At the DFT-HSE06 level, U3O6S2 (Amm2) shows a computed bandgap of 1.4 eV.
At the DFT-r2SCAN level, RuCoNb (P63/mmc, #194) shows a Fermi-level DOS projected onto Nb 4d orbitals (per eV per Nb atom) of 0.44, a Fermi-level DOS projected onto Co 3d orbitals (per eV per Co atom) of 0.51 and a Fermi-level DOS projected onto Ru 4d orbitals (per eV per Ru atom) of 0.45.
According to r2SCAN+U+rVV10, RbCuVCl6 (C2) has an average Bader volume per Rb atom of 28.5 Å3, an average Bader volume per Cu atom of 10.8 Å3, an average Bader volume per V atom of 9.4 Å3 and an average Bader volume per Cl atom of 30.1 Å3.
According to DFT-r2SCAN, Y4ZnSi3 (Pmm2) has a d ln M/d ln V of -0.82 and a bulk modulus −V(∂P/∂V) of 84.0 GPa.
According to r2SCAN+U, CrScF5 (P21/c, #14) has a site-averaged Cr spin moment (incl. induced contributions) of 4 μ_B.
According to DFT-r2SCAN, GaCuNiMn (F-43m, #216) has a L* value of 71, a CIE 1976 a* coordinate of 3, a colour coordinate b* of 1 and a chroma C* of 3.
At the DFT-r2SCAN level, MgY2LaO (P4/mmm, #123) shows a volume-normalised absorption cross-section of a small spherical particle in water over 400–700 nm of 23 μm²/μm³ and a volume-normalised absorption cross-section of a small spherical particle in water over 700–1350 nm of 6.4 μm²/μm³.
At the r2SCAN+rVV10 level, NiRb2Sb2 (Cmcm, #63) shows a cell volume per atom of 33 Å³/atom.
According to DFT-r2SCAN, Ga6Fe6Ho (Immm, #71) has a local magnetic moment on Ho excluding 4f moments of -0.15 μ_B.
At the DFT-r2SCAN level, Os7Ra2O18 (P-1, #2) shows a 5d-projected electron count per Os site in the occupied bands of 5.6, an occupied Os 5d band center relative to the Fermi level of -4.33 eV, a 2p-projected electron count per O site in the occupied bands of 4.9 and an occupied O 2p band center relative to the Fermi level of -5.30 eV.
At the DFT-r2SCAN level, ordered Sr0.5Ca0.5Al2O4 (Imm2, #44) shows a B/G ratio of 1.79, a longitudinal sound velocity of 7.05 km s⁻¹, a speed of sound (transverse waves) of 3.99 km s⁻¹, an average sound velocity of 4.43 km s⁻¹, a Debye temperature of 566 K and a minimum lattice thermal conductivity κ_min of 1.5 W m-1 K-1.
At the DFT-r2SCAN level, RuNaRb2F6 (Fm-3m, #225) shows a conduction-band density-of-states effective mass of 36 m0, an effective conduction band density of states (300 K) of 5.5e+21 cm⁻³, an energy separation to the next conduction band of the same spin of 1.46 eV, a hole effective mass mh* of 18 m0, a hole density-of-states effective mass of 13 m0 and an effective valence band density of states (300 K) of 1.2e+21 cm⁻³.
According to r2SCAN+U, RaCoTeO6 (C2) has a Ra-site Vzz of -41.1 ×10²¹ V/m², an asymmetry parameter of the electric field gradient at Ra of 0.04, a Co-site Vzz of -13.2 ×10²¹ V/m², an asymmetry parameter of the electric field gradient at Co of 0.54, a Co quadrupolar coupling constant CQ (absolute value) of 134 MHz and a highest NQR transition frequency for Co of 27.9 MHz.
According to DFT-r2SCAN, AgRuS2O8 (C2/m, #12) has a rate of change of the band gap with pressure of 4.5 meV/GPa, a computed derivative of the band gap with respect to ln V of -0.18 eV, a computed rate of change of the minimum vertical gap with the natural logarithm of volume of -0.13 eV, a d ln M/d ln V of -0.02 and a bulk modulus −V(∂P/∂V) of 40.1 GPa.
According to r2SCAN+rVV10, La5SrTe8 (I-4, #82) has a cell volume per atom of 33 Å³/atom.
According to DFT-r2SCAN, IrSc4Te (Pnma, #62) has a 5p-projected electron count per Te site in the occupied bands of 4.6 and an occupied Te 5p band center relative to the Fermi level of -4.48 eV.
According to DFT-r2SCAN, Al5Ba5Ge (P-6m2, #187) has a real part ε1 of the complex permittivity for 633 nm light of 2.6 and an imaginary part of the dielectric function at 633 nm of 20.
According to DFT-r2SCAN, Cu3BiSe4 (Pmn21, #31) (remark: metallic, and in good metals electrons carry most of the heat) has a B/G ratio of 4.37, a longitudinal sound velocity of 3.60 km s⁻¹, a speed of sound (transverse waves) of 1.51 km s⁻¹, an average sound velocity of 1.71 km s⁻¹, a Debye temperature of 178 K and a minimum lattice thermal conductivity κ_min of 0.45 W m-1 K-1.
At the DFT-r2SCAN level, PdRhMnSc (F-43m, #216) shows a Fermi-level density of states of 0.39 per eV per atom.
According to DFT-r2SCAN, Hf8Rh3Ag (P4/mmm) has a product of resistivity and electron mean free path along the least favourable axis of 41.9 ×10⁻¹⁶ Ω m².
According to DFT-r2SCAN, MoNiPt2 (I4/mmm) has a L* value of 83, a CIE 1976 a* coordinate of -1, a colour coordinate b* of -6 and a chroma C* of 6.
At the DFT-r2SCAN level, CrTi3S6 (R-3) shows a Ti–S nearest-neighbor distance of 2.42 Å and a Cr–S nearest-neighbor distance of 2.44 Å.
At the DFT-r2SCAN level, InIr2Mg4Ge (P-6m2, #187) shows a real part ε1 of the complex permittivity for 633 nm light of -3.5 and an imaginary part of the dielectric function at 633 nm of 16.
At the r2SCAN+rVV10 level, Nd2Te5 (Cmcm, #63) (remark: metallic, and in good metals electrons carry most of the heat) shows a B/G ratio of 1.87, a longitudinal sound velocity of 3.43 km s⁻¹, a speed of sound (transverse waves) of 1.91 km s⁻¹, an average sound velocity of 2.13 km s⁻¹, a Debye temperature of 202 K and a minimum lattice thermal conductivity κ_min of 0.41 W m-1 K-1.
At the DFT-r2SCAN level, Ir5Sc6Ge (Immm, #71) shows a Sc–Ir nearest-neighbor distance of 2.76 Å and a Sc–Ge nearest-neighbor distance of 2.82 Å.
At the DFT-r2SCAN level, PdCuSr2O4 (P4/mmm, #123) shows a B/G ratio of 1.75, a longitudinal sound velocity of 5.92 km s⁻¹, a speed of sound (transverse waves) of 3.37 km s⁻¹, an average sound velocity of 3.74 km s⁻¹, a Debye temperature of 467 K and a minimum lattice thermal conductivity κ_min of 1.2 W m-1 K-1.
At the DFT-r2SCAN level, Ni4SrP2 (Cmmm, #65) shows an interband imaginary permittivity ε″ at 3 eV of 6.6 and an interband imaginary permittivity ε″ at 5 eV of 5.3.
According to r2SCAN+rVV10, SmCaNaBr6 (P-31c, #163) has a basal-plane hole effective mass of 5.5 m0 and a hole mass parallel to the c-axis of 0.73 m0.
At the DFT-r2SCAN level, ZnCu3Ca3 (Cmcm, #63) shows an interband imaginary permittivity ε″ at 0.5 eV of 122, an interband imaginary permittivity ε″ at 0.75 eV of 61, an interband imaginary permittivity ε″ at 1 eV of 42, an interband imaginary permittivity ε″ at 1.25 eV of 25, an interband imaginary permittivity ε″ at 1.5 eV of 16 and an interband imaginary permittivity ε″ at 2 eV of 8.3.
According to DFT-r2SCAN, Fe3CaSi2 (P6/mmm, #191) has a reflectivity at 450 nm of 50 %, a reflectivity at 550 nm of 47 %, a reflectivity at 633 nm of 54 % and a reflectivity at 650 nm of 54 %.
At the DFT-r2SCAN level, Ca2FeSi2 (C2/m) shows a compression modulus of 61 GPa.
At the DFT-r2SCAN level, Na2CaHfH8 (I-4) shows a Ca-site Vzz of -0.42 ×10²¹ V/m², an asymmetry parameter of the electric field gradient at Ca of 0.00, a Ca quadrupolar coupling constant CQ (absolute value) of 0.418 MHz, a highest NQR transition frequency for Ca of 0.090 MHz, a Hf-site Vzz of -19.0 ×10²¹ V/m² and an asymmetry parameter of the electric field gradient at Hf of 0.00.